DFT results

When interstitial Ga near the interface of amorphous SiO2 on amorphous InGaZnO4 (model 2) (2.3 Å into the amorphous SiO2 from interface 2, bonded to 5 O at charge +3, bonded to 1 O at charge +1) is calculated with HSE06 hybrid DFT (remark: one site in one model; shallow levels aren't counted; its depth differs with its charge), the charge state stable throughout the band gap of amorphous InGaZnO4 is 3 e.